Simulation summary

bare (0001)-oriented cobalt surface, surface Co atom (bonded to 9 Co, and to Al of the adsorbate; 0.2 Å above the adsorbate-free surface's top heavy atom; one of 2 alike) beside the adsorbed product of the step AlHMe2 → AlMe2* + H*, at a coverage of 1.19/nm²; r2SCAN on r2SCAN+rVV10 geometries (remark: the product may have lower forms); Bader effective charge of cobalt in the ground state -0.01 e; final-state Bader charge of Co, including the core-hole charge -0.07 e; local spin magnetic moment on Co in the ground state 1.79 μ_B; local spin moment of Co in the presence of the core hole 0.48 μ_B